the MnAlSi (010) surface [Pnma, No. 62] (7.6 Å thick film) was studied in DFT-LDA, where its largest spin moment on one atom equals 3.350 μB. A neutral In vacancy (site 1 of 4) in In4Ga3AlP8 [Pm] (32-atom cell) was studied in BLYP, where its largest spin moment on one atom equals 0.296 μB. ReCl₂Br₂ [Immm, No. 71] was studied in MGGAC, where its largest spin moment on one atom equals 1.560 μB. Within HSE06 hybrid DFT, a neutral P vacancy in SrLaPSe [R3m] (28-atom cell) (remark: doubtful) is found to have a largest spin moment on one atom of 0.012 μB. CsGdS2 [R-3m] was studied in r2SCAN meta-GGA, where its largest spin moment on one atom equals 7.004 μB. Within BLYP, the CsMoO₃ (110) surface [P2₁/m, No. 11] (8.0 Å thick film) is found to have a largest spin moment on one atom of 0.869 μB. The neutral iron vacancy (V_Fe) (4-fold site) in MgCr₃Fe₂O₈ [R3m, No. 160] (28 atoms/cell) was studied in HSE06 hybrid DFT, where its largest spin moment on one atom equals 4.192 μB. Within HSE06 hybrid DFT, Pt₃Ni₂Al [Cmmm, No. 65] (remark: doubtful: the cells may be in different spin or electronic states, so their differences needn't come from the stated change) is found to have a largest spin moment on one atom of 1.307 μB.